Computed values

| crystal | space group | case | functional | remark | result |
|---|---|---|---|---|---|
| Ni2CuGa4 | I4/mmm | - | DFT (PBEsol) | - | ρ(300 K) 13.7 μΩ cm |
| yttrium gallium selenide Y₂Ga₂Se | C2/m, #12 | - | HISS | - | average volume per atom 22.2 Å³ per atom |
| K4CuP2S8 | P-1 | - | PBEsol+SOC | - | maximum local spin moment 0.330 Bohr magnetons; highest atom-resolved orbital moment mL in absolute value 0.021 Bohr magnetons |
| strontium lead selenide Sr₃PbSe₄ | Pmmm, #47 | - | r2SCANh | - | average volume per atom 30.5 Å³ per atom |
| Pb2Nb2O7 | Cmc21 | - | r2SCAN+rVV10 | - | directional harmonic mean hole mass ⟨1/mh*⟩⁻¹ 1.568 mₑ |
| Ba2CaBi2 | P-3m1 | - | PBEsol+D3(BJ) | - | average volume per atom 39.2 Å³ per atom |
| tungsten nickel phosphide WNiP | P-62m, #189 | - | PBEsol+DMFT | - | largest screened d-shell local moment in the paramagnetic phase 0.043 Bohr magnetons; maximum instantaneous local moment of a d shell 0.989 Bohr magnetons; quasiparticle mass enhancement factor m*/mb 1.079 |
| strontium palladium phosphide SrPd₂P₄ | I4/mmm, #139 | - | PBEsol+DMFT | - | largest screened d-shell local moment in the paramagnetic phase 0.013 Bohr magnetons; maximum instantaneous local moment of a d shell 0.717 Bohr magnetons; quasiparticle mass enhancement factor m*/mb 1.016 |
| cadmium tin selenide CdSn₃Se₄ | P4/mmm, #123 | +3% shear, axes [100] and [001] | HSE06 hybrid DFT | - | electronic DOS in a window of about ±0.2 eV centered on the Fermi energy 0.047 states/eV per atom; total energy per atom referenced to zero strain 1.357 meV/atom; σ_shear 0.547 GPa |
| Mn₂CoZn intermetallic | P4mm, #99 | - | DFT (PBEsol) | doubtful | average volume per atom 11.4 Å³ per atom |
| Cd₃Hg₃Se₂Te₄ | Cm, #8 | - | DFT (PBEsol) | - | lowest ω_opt(Γ) (< 0 if imaginary) 19.68 1/cm |
| orthorhombic perovskite bismuth indate | Pna2₁, #33 | biaxial ε∥ = +2.4%, (001) plane | AM05 | - | calculated E_gap 2.80 eV |